## clean (110) surface of RuAl, C atom (in C14H17Ru; bonded to H, 2 C and Ru, and to Ru of the surface) of reacted Ru(EtCp)2 (split into C14H17Ru (on Al and Ru) and H (on Ru)), adsorbed at a surface density of 1.00 × 10¹⁴ per cm²
PBEsol ΔSCF on r2SCAN+rVV10 geometries results
remark: not checked against measurements; other products may be lower
C 1s binding energy shift relative to C bonded to H, 2 C and Ru in gas-phase Ru(EtCp)2 (1.43, 1.43 and 2.18 Å from its heavy neighbors), with the adsorbate-free surface's work function added: -0.55 eV

## bare Mo(110), C atom (bonded to 2 H, C and Zn) of intact adsorbed ZnEt2, coverage 0.89 per nm²
RPBE ΔSCF on r2SCAN+rVV10 geometries results
remark: not checked against measurements; at best metastable, as a reacted form is lower
core-level C 1s binding-energy shift (relative to C bonded to 2 H, C and Zn in gaseous ZnEt2, after adding the adsorbate-free surface's work function): -1.77 eV

## hydroxylated monoclinic ZrO2(-111), with 4.5 bridging OH per nm², C atom (bonded to H and 2 O, and to O of the surface) of intact adsorbed HCOOH, coverage 0.75 per nm²
r2SCAN ΔSCF on r2SCAN+rVV10 geometries results
remark: not checked against measurements; at best metastable, as a reacted form is lower; a bond of the surface opens
C 1s core-level shift relative to C bonded to H and 2 O in gas-phase HCOOH: -2.05 eV
initial-state part of the C 1s shift (relative to C bonded to H and 2 O in gaseous HCOOH): 0.30 eV
final-state (screening) part of the C 1s shift (relative to C bonded to H and 2 O in gaseous HCOOH): -2.35 eV

## α-cristobalite SiO2 (101) with silanol number α_OH = 4.9 nm⁻² (single silanols), C atom (in C2H6InO3; bonded to 3 H and O) of the adsorbed product of the step O-InMe2* + O3 → O-InMe(OOOMe)* (earlier: InMe3 binds at O-H and loses Me as CH4), adsorbed at a surface density of 0.61 × 10¹⁴ per cm²
PBEsol ΔSCF on r2SCAN+rVV10 geometries results
remark: not checked against measurements; the product may have lower forms
C 1s core-level shift relative to C bonded to 3 H and In in gas-phase InMe3: 2.50 eV

## monoclinic HfO2(-111) hydroxylated to 2.3 bridged and 2.3 terminal OH groups/nm², C atom (bonded to 2 H and 2 C; one of 2 alike) of intact adsorbed BuNH2, adsorbed at a surface density of 0.76 × 10¹⁴ per cm²
r2SCAN ΔSCF on r2SCAN+rVV10 geometries results
remark: not checked against measurements
core-level C 1s binding-energy shift (relative to C bonded to 2 H and 2 C in gaseous BuNH2, 1.52 and 1.52 Å from its heavy neighbours): -0.37 eV
initial-state part of the C 1s shift (relative to C bonded to 2 H and 2 C in gaseous BuNH2, 1.52 and 1.52 Å from its heavy neighbours): 0.62 eV
final-state (screening) part of the C 1s shift (relative to C bonded to 2 H and 2 C in gaseous BuNH2, 1.52 and 1.52 Å from its heavy neighbours): -0.99 eV

## bare C54-TiSi2(001), C atom (bonded to 3 H and C; 2.5 Å above the adsorbate-free surface's top heavy atom) of intact adsorbed acetone, coverage 0.64 per nm²
RPBE ΔSCF on r2SCAN+rVV10 geometries results
remark: not checked against measurements; the thin slab distorts; the surface is metastable, as it has a lower form
core-level C 1s binding-energy shift (relative to C bonded to 3 H and C in gaseous acetone, after adding the adsorbate-free surface's work function): -2.15 eV

## O-precovered Ru(0001) (0.25 ML, hcp sites, 2×2), C atom (bonded to 3 F and C; one of 2 alike) of intact adsorbed hexafluoroacetylacetone (enol), adsorbed at a surface density of 0.99 × 10¹⁴ per cm²
r2SCAN ΔSCF on r2SCAN+rVV10 geometries results
remark: not checked against measurements
core-level C 1s binding-energy shift (relative to C bonded to 3 F and C in gaseous Hhfac, 1.32, 1.34, 1.35 and 1.54 Å from its heavy neighbours, after adding the adsorbate-free surface's work function): -2.31 eV
initial-state part of the C 1s shift (relative to C bonded to 3 F and C in gaseous Hhfac, 1.32, 1.34, 1.35 and 1.54 Å from its heavy neighbours, after adding the adsorbate-free surface's work function): 0.03 eV
final-state (screening) part of the C 1s shift (relative to C bonded to 3 F and C in gaseous Hhfac, 1.32, 1.34, 1.35 and 1.54 Å from its heavy neighbours, after adding the adsorbate-free surface's work function): -2.34 eV

## clean W(110) surface, C atom (in CO; bonded to O, and to 4 W of the surface) of reacted tricarbonyl(1,3-cyclohexadiene)ruthenium (split into C8H8O2Ru (on W) and CO (on W)), adsorbed at a surface density of 0.88 × 10¹⁴ per cm²
r2SCAN ΔSCF on r2SCAN+rVV10 geometries results
remark: not checked against measurements; other products may be lower
core-level C 1s binding-energy shift (relative to C bonded to O and Ru in gaseous Ru(chd)(CO)3, after adding the adsorbate-free surface's work function): -3.36 eV
initial-state part of the C 1s shift (relative to C bonded to O and Ru in gaseous Ru(chd)(CO)3, after adding the adsorbate-free surface's work function): -0.06 eV
final-state (screening) part of the C 1s shift (relative to C bonded to O and Ru in gaseous Ru(chd)(CO)3, after adding the adsorbate-free surface's work function): -3.30 eV